Calculations on polar orthorhombic (Pca21) HfO2 with Be on 3.12% of the cation sites and compensating vacancies on 1.56% of the O sites (stress-free, one quasi-random Hf31BeO63 cell, uniform polarization reversal through the tetragonal structure) with HSE06 on r²SCAN+rVV10 geometries (remark: the tetragonal structure is distorted) yield a calculated band gap (at the transition state) of 6.02 eV.
Calculations on C on O's site next to interstitial Cu in alpha-quartz SiO2 in P3221 (charge -1, atom: C with 3 Si at 1.75 Å, part of the defect) with r²SCAN ΔSCF (remark: such values missed their lab check) yield a core-level C 1s binding-energy shift (relative to C on Si's site at charge 0) of -11.42 eV, an initial-state part of the C 1s shift (relative to C on Si's site at charge 0) of -10.29 eV and a final-state (screening) part of the C 1s shift (relative to C on Si's site at charge 0) of -1.13 eV.
Calculations on the gas-phase dissociative electron attachment e⁻ + SiCl2(SMe) → SiCl2⁻ + SMe with B2GP-PLYP-D3(BJ)//ωB97X-D3(BJ) (remark: not checked against measurements) yield a thermochemical threshold energy at 0 K of 0.79 eV.
With rev-vdW-DF2, we obtain for the reaction Ti(CH3CH(CH3)O)3(NH2)* + H* → Ti(CH3CH(CH3)O)2(NH2)* + CH3CH(CH3)OH* on N/Ti-terminated TiN(100) (remark: this method missed its lab check; the saddle is only one stage's, and another may be higher; DFT didn't follow the whole path) an activation barrier from the separately adsorbed reactants of 1.85 eV.
Calculations on an O atom (bonded to 1 In, 2 Ga and 1 Zn; 2.95 Å from the defect) at interstitial H (charge +1; as a hydroxyl; nearest metals Ga at 2.4 Å, Zn at 2.4 Å, Zn at 2.5 Å, Zn at 2.8 Å and Ga at 2.9 Å) in amorphous InGaZnO4 with DFT-r2SCAN (remark: such values missed their lab check; a learned potential made the glass) yield a quadrupole coupling C_Q of ¹⁷O of 2.45 MHz and a field-gradient asymmetry η of 0.38.
Calculations on the reaction NH3(g) + CH3* → NH2* + CH4(g) (exchange with a surface group; the molecule's H atom bonds to the surface group's C atom, and the rest of the molecule stays on the surface) at a surface Ga atom on otherwise bare GaN(10-10) surface under +3.0% biaxial strain (H on an adjacent N, 1.40 nm² surface cell) with r²SCAN+rVV10 yield a zero-point correction to the activation barrier (from the adsorbed state) of -0.16 eV, a zero-point correction to the transition-state energy (relative to the separated reactants) of -0.03 eV, a zero-point correction to the adsorption energy before reaction of 0.13 eV and a zero-point correction to the reaction energy (from the separated reactants to the separated products) of 0.00 eV.
Calculations on SiF3I* -> SiF2I* + F* on IrSi(011) with Si termination, in the b < a < c setting with RPBE//rev-vdW-DF2 (remark: not checked against measurements) yield a reaction energy (each species adsorbed separately) of -1.36 eV.
Calculations on K4P3 in Cmcm, No. 63 (r²SCAN geometry, a < b < c setting) with DFT-PBEsol (remark: without dispersion, so weakly bound layers or chains may lie too far apart) yield a mean Fermi velocity of 3.00 ×10⁵ m/s.
With r²SCAN+rVV10, we obtain for a free-standing (010) film of 4 cation layers cut from polar orthorhombic (Pca21) HfO2 (polar axis c, bare) (remark: the same calculation in HSE06 missed its lab check; it may have no barrier to the lower form; only metastable; the k-mesh can miss a band edge) an ionisation energy (from the bulk band edge, mean of both faces) of 7.85 eV.
With vdW-DF2, we obtain for AlH3(NMe3) adsorbed on bare Ru(0001) (molecularly adsorbed at 0.99 per nm²) a shortest bond from adsorbate Al to surface Ru of 2.50 Å.
Calculations on a C dangling bond (backed by three Si) near the interface of SiO2 on the polar faces of 4H-SiC (0.8 Å into the 4H-SiC from interface 2, the C face, (000-1), of 4H-SiC against SiO2, total charge +1, reaction: C-H → bare C + H in a nearby bond) with r²SCAN + harmonic transition-state theory (remark: one path at one site in one model; the bonds that change differ from those named; only H's modes are counted; no tunnelling; the same calculation in HSE06 missed its lab check) yield a kinetic isotope effect on the reverse rate, hydrogen over deuterium (at 125 °C) of 3.3 and a kinetic isotope effect on the reverse rate, hydrogen over deuterium (at 400 °C) of 2.1.
Calculations on a C atom (bonded to 3 H and O) of intact adsorbed MeOH on pristine (0001) facet of α-phase Al2O3 (coverage = 0.73/nm2) with r²SCAN on r²SCAN+rVV10 geometries yield a Bader charge of C (ground state) of 0.37 e, a Bader charge of C (with the core hole, counting its charge) of -0.61 e and an adsorbate's gain of Bader electrons with the core hole (which overstates the charge transfer) of 0.12.
Calculations on gaseous Mo(EtCp)2H⁺ (triplet, cation of: bis(ethylcyclopentadienyl)hydridomolybdenum) with B2GP-PLYP-D3(BJ)//ωB97X-D3(BJ) (remark: a ground state's spin is unsure) yield an electronic energy of the singlet relative to the triplet of -0.21 eV.
With PBE0-D3(BJ), we obtain for the gas-phase reaction Ti(iPr)(OMe)3 → Ti(OMe)3 + iPr a Ti-C distance to the leaving ligand in the reactant of 2.085 Å, a total Wiberg-Mayer bond order to the leaving ligand of 0.82, a relaxed force constant of the bond that breaks of 187 N/m, a Bader charge on the leaving ligand in the reactant of -0.42 e and an electronic dissociation energy to unrelaxed fragments of 259 kJ/mol.
With CCSD(T)//ωB97X-D3(BJ), we obtain for the gas-phase dissociation InMe2(SMe) → InMe(SMe) + CH3 (remark: not checked against measurements) a bond dissociation energy at 0 K of 2.68 eV.
Calculations on a surface Zr atom (bonded to 6 O and H, and to Si of the adsorbate; 1.3 Å below the adsorbate-free surface's top heavy atom) beside reacted Si2H6 (split into SiH3 (on O) and SiH3 (on Zr)) on bare monoclinic ZrO2(-111) (coverage 0.75 per nm²) with HSE06 ΔSCF on r²SCAN+rVV10 geometries (remark: its lab check passed, but had no case like this; its calibration, in a metal, may not carry over; other products may be lower; less sure, as electrons probably drifted into a level that the hole pulls down; less sure for a transition metal in a compound) yield a core-level Zr 3d5/2 binding energy (from the vacuum level of the adsorbate-free surface, calibrated to one measured line) of 186.76 eV.
With DFT-PBEsol, we obtain for the band of the N-H stretch of hydrogen-bonded NH2 bonded to Si (one mode per cell) at the reacting site after the step N-H* + Hf(NEtMe)4 → N-Hf(NEtMe)3* + HNEtMe on β-Si3N4(0001) with 6.0 NH2 and 6.0 NH per nm² (1.5 nm² cell) (remark: such values missed their lab check in r2SCAN+rVV10; the product may have lower forms) a harmonic wavenumber of 3254 cm-1.
With r²SCAN-D4/SMD//B3LYP-D4 with no outer waters, we obtain for the aqueous half-reaction [Sb(OH)6]⁻ + 2 H⁺ + 2 e⁻ ⇌ [Sb(OH)4]⁻ + 2 H2O (remark: the same calculation in ωB97M-V/SMD missed its lab check; the method's mean absolute error on like measurements is 0.26 V) a standard reduction potential vs SHE of 0.25 V.
With B2GP-PLYP-D3(BJ)//ωB97X-D3(BJ), we obtain for the gas-phase ion-pair formation e⁻ + MeN=CH2 → H2CN⁺ (rearranged) + CH3⁻ + e⁻ (parent molecule: N-methylmethanimine) (remark: not checked against measurements) a thermochemical threshold energy at 0 K of 10.39 eV.
Calculations on the aqueous conversion of [Ge(HPO4)(OH)3]⁻ (tetrahedral, singlet, ligand bound by 1 phosphoryl O, protonated at phosphoryl O) to [Ge(H2PO4)(OH)4]⁻ (trigonal bipyramidal, singlet, ligand bound by 1 phosphoryl O, protonated at phosphoryl O ×2) (balanced by liquid water; ligand, in any protonation state: phosphate) with ωB97M-V/SMD//B3LYP-D4 with 12 explicit outer waters and a learned potential's vibrations (remark: not checked against measurements; unsure by about 10 kJ/mol) yield a standard Gibbs energy change at 25 °C of 16.0 kJ/mol.
Calculations on the reaction Hf(MeCp)2Me(OMe) → Hf(MeCp)2Me* + OMe* (Hf(MeCp)2Me(OMe) = methoxo(methyl)bis(methylcyclopentadienyl)hafnium) on bare Mo(110) (1.12 nm² cell, gas at 10 Pa) with transition-state theory on r²SCAN+rVV10 (remark: this method missed its lab check on sticking probabilities; a higher saddle may lie on the way; crowded by its periodic images; other bonds change too) yield a log10 of the reverse rate constant in s⁻¹ (250 °C) of 3.0.
Calculations on gaseous Ru(CNMe)⁻ (doublet, anion of: (methyl isocyanide)ruthenium) with ωB97X-D3(BJ) yield a Ru-C distance (center to ligand) of 1.737 Å.
Calculations on gaseous W(NMe2)⁺ (quintet, cation of: (dimethylamido)tungsten) with ωB97X-D3(BJ) yield a W-N distance of 1.849 Å.
Calculations on a surface Ru atom (bonded to 6 Al and 4 Ru, and to Cl and W of the adsorbate; 0.2 Å above the adsorbate-free surface's top heavy atom; one of 2 alike) beside reacted WOCl4 (split into Cl3OW (on Al and Ru) and Cl (on Al and Ru)) on bare RuAl (110) substrate (coverage = 1.00/nm2) with r²SCAN ΔSCF on r²SCAN+rVV10 geometries (remark: its lab check passed, but had no case like this; its calibration, in a metal, may not carry over; other products may be lower) yield a core-level Ru 3d5/2 binding energy (from the Fermi level, calibrated to one measured line) of 279.17 eV.